Computed values

Formula & Symmetry & Case & Functional & Remark & Change in the rigid work of separation per F atom (from the pure crystal's) [eV] & Peak traction (in rigid separation, estimated at r2SCAN's peak opening) [GPa] & Relative change in the peak traction (from the pure crystal's, estimated at r2SCAN's peak opening) [%] \\
\hline
Cu (copper) & Fm-3m & (111) cleavage through a layer of interstitial F, 4.52 F atoms/nm² (1 per 4 primitive surface cells), charge-neutral supercell, cleaved between atomic layers 2.06 Å apart & r²SCAN+rVV10 on r²SCAN geometries & not checked against measurements & -2.73 & 10.2 & -57.7 \\